Calculations on a neutral C interstitial in zinc-blende TiC (space group F-43m) (54-atom cell) with PBEsol yield a maximum displacement of a host atom from its unrelaxed position of 0.566 angstrom.
With PBEsol, we obtain for a neutral titanium interstitial in TiSiC2 (space group P3m1) (periodic cell with 36 atoms) a maximum displacement of a host atom from its unrelaxed position of 0.536 angstrom.